Formula & Symmetry & Functional & Clean-limit London penetration depth [nm] & Intrinsic coherence length ξ_0 [nm] & Fermi-surface variation of the superconducting energy gap Δ [%] & Product λ⟨ω²⟩ of EPC constant and mean square phonon frequency [meV²] \\
\hline
CaAlSi & I41md & PBEsol & 73 & 49 & 35 & 255 \\